Task: estimate the DFT-HSE06 result for a Pd interstitial defect in Si.
Answer: Pd–Si nearest-neighbour bond length for charge 0 2.44 Å

Q: What does DFT-HSE06 give for a Pd substitutional on Ge in zinc-blende GeSi?
A: The Pd–Si nearest-neighbour bond length for charge 0 is 2.31 Å, the off-center displacement of Pd (charge state 0) is 0.25 Å, the Pd–Si nearest-neighbour bond length for charge -1 is 2.31 Å, the off-center displacement of Pd (charge state -1) is 0.18 Å, the Pd–Si nearest-neighbour bond length for charge -2 is 2.27 Å and the off-center displacement of Pd (charge state -2) is 0.08 Å.